1. WVSn2O6 (P1): r2SCAN+rVV10 elastic shear modulus 34 GPa, Young modulus 81 GPa
2. FeNiBe2O4 (P-3m1): r2SCAN+U mass density 4.57 g/cc, energy relative to the most stable decomposition products 224 meV per atom, density of states at the Fermi level 0.12 per eV per atom
3. Cs2Ni2As4O11 (P1): HSE06 hybrid DFT largest local moment 1.73 Bohr magnetons, magnetization 0.00 T, energy of the lowest non-ferromagnetic order relative to the ferromagnetic state -4 meV per magnetic atom
4. Mn4MgTe5 (Cmcm), transition: Néel: r2SCAN linear response Curie-Weiss temperature from linear response -508 K, magnon band width W_mag (linear-response method) 53 meV, spin-wave speed c from linear-response exchange parameters 23.4 km/s
5. V2Ag2F15 (P2/m): r2SCAN+U atomic volume 19.3 Å^3/atom
6. ZnTi5Sb3 (P6_3/mcm): r2SCAN meta-GGA mass density 6.99 g/cc, energy relative to the most stable decomposition products -61 meV per atom, E_coh per atom 4.19 eV atom⁻¹, density of states at the Fermi level 0.46 per eV per atom
7. PbPdLaLi (F-43m): DFT (PBE) magnetic moment 0.00 μB per atom
8. Rb4Na6Cd2O7 (R-3): r2SCAN meta-GGA atomic volume 20.0 Å^3/atom
9. In3SeBr7 (P3m1): HSE06 hybrid DFT calculated smallest direct band-gap energy Eg,dir 3.15 eV
10. GaLi3P2 (Ibam): DFT (PBE) mass density 2.51 g/cc, energy relative to the most stable decomposition products -18 meV per atom, E_coh per atom 3.04 eV atom⁻¹ [experimental value: GaLi3P2 (fluorite type): density = 2.48 g/cm³]
11. InCoY6Si (Immm): r2SCAN meta-GGA atomic volume 26.3 Å^3/atom
12. GaTa3C2 (P-3m1): r2SCAN meta-GGA mass density 13.31 g/cc, E_coh per atom 7.54 eV atom⁻¹, density of states at the Fermi level 0.23 per eV per atom